α-cristobalite SiO2(101) with 4.9 single silanols per nm², etch step (*O)3Si(OCH3) + HCl(g) → (*O)3SiCl + CH3OH(g) (HCl replacing OCH3), 1.63 nm² cell by rev-vdW-DF2//r²SCAN+rVV10 (remark: r2SCAN+rVV10 missed its lab check on barriers) -> activation energy from the adsorbed state 1.17 eV, transition-state energy minus the sum of the isolated reactant energies 0.72 eV, activation energy of the reverse reaction starting from the adsorbed products 0.77 eV
Cl-terminated Si(001)-(2×1) under +1.5% biaxial strain, reaction SiH4(g) + Cl* → H* + SiH3Cl(g) (exchange with a surface group; the two bonds swap partners) at a surface Si atom, 2.44 nm² cell by r²SCAN+rVV10 (remark: not checked against measurements) -> activation energy from the adsorbed state 1.52 eV, ΔE‡ measured from the infinitely separated reactants 1.39 eV, reverse reaction barrier relative to the adsorbed product state 1.41 eV, energetic span of the reaction path, desorption included (largest rise from any state to a later one) 1.52 eV